Calculated properties

We ran PBEsol ΔSCF on r²SCAN geometries on a defect pair of interstitial H and an Y substitutional on Zr in zircon-type O4SiZr (charge 0, atom: O with 1 Si at 1.61 Å, 1 Y at 2.20 Å and 1 Zr at 2.20 Å, 2.2 Å from the defect) (remark: such values missed their lab check) and found that its O 1s core-level binding energy shift from the defect-free crystal is -0.32 eV.
We ran rev-vdW-DF2 on SiI3CH3(ads) → CH3(ads) + SiI3(ads) on C54-TiSi2(131), Si/Ti-terminated, Miller indices referred to axes a < b < c (remark: this method missed its lab check; it probably has a faster way to split; only an estimate, as no saddle converged) and found that its ETS − E(gas-phase reactant) is -2.12 eV.
We ran HSE06 (partly with r²SCAN force constants) + T-matrix and Boltzmann transport on a W substitutional on Si in beta-CSi (charge +1, 1 unpaired electron, no free-carrier scattering) (remark: the same calculation in r2SCAN missed its lab check on dopants that give free carriers; the defect's scattering is probably a little low; leaves out scattering by the defect's spin or reorientation; from a small supercell, whose images affect the defect strongly; the force constants are rough) and found that its n_defect for a 10% reduction in κL at 300 K is 1.1e+18 per cm³ and its n_defect for a 50% reduction in κL at 300 K is 2.7e+19 per cm³.
We ran r²SCAN on HSE06 geometries on Au on Si's site next to In on Si's site in diamond cubic Si (space group Fd-3m) (charge +1, spin 1/2, about Cs symmetry, nucleus: Si with 4 Si at 2.33 to 2.36 Å, 6.19 Å from the atom with the most spin, mean of 2 alike) and found that its integrated spin magnetization in the atom's Voronoi volume is 0.025 electrons.
When an O atom (of a hydroxyl; neighbours Ga at 1.86 Å (which has 4 O), Zn at 1.92 Å (4 O); H at 0.982 Å; 0.98 Å from the defect) at interstitial H (charge +1; as a hydroxyl; nearest metals Ga at 2.4 Å, Zn at 2.4 Å, In at 3.1 Å, Ga at 3.3 Å and Ga at 3.3 Å) in amorphous InGaZnO4 of low density (5.24 g/cm³) (1 eV broadening, energy scale calibrated to ZnO's measured peak) is calculated with r²SCAN with half a core hole (remark: such values missed their lab check; a learned potential made the glass), the oxygen K-edge XAS onset (0.25 Mb cross-section threshold) is 534.64 eV, the E_centroid (O K-edge XAS, 528–548 eV) is 540.25 eV, the O K-edge XAS peak position (1st of 2 peaks) is 539.2 eV and the energy of the 2nd of 2 peaks in the O K-edge XANES is 545.9 eV.
We ran rev-vdW-DF2 on Ru(CH2CHCHCH2)(PhEt) adsorbed on Ru(0001) precovered with 7.5 H per nm² (1.59 nm² cell, PhEt: ethylbenzene) (remark: this method missed its lab check on clean surfaces; a bond is so stretched that an adsorbate may be little more than its pieces) and found that its adsorption energy difference from the bare surface (positive if weaker) is 0.31 eV.
We ran HSE06 ΔSCF on r²SCAN+rVV10 geometries on a C atom (bonded to 3 H and C; one of 3 alike) of intact adsorbed AlEt3 on bare MgO(100) (coverage 0.71 per nm²) (remark: its lab check passed, but had no case like this) and found that its C 1s binding energy (referenced to the vacuum level of the adsorbate-free surface, calibrated to one measured line) is 288.91 eV.
When the reaction H2O2* → OOH* + H* on Mo(110) precovered with 1.7 C6H6 per nm² (1.75 nm² cell) is calculated with rev-vdW-DF2 (remark: this method missed its lab check on clean surfaces' barriers; only an estimate, as no saddle converged; a reactant or product has no intact minimum), the ETS − E(gas-phase reactant) is -0.66 eV.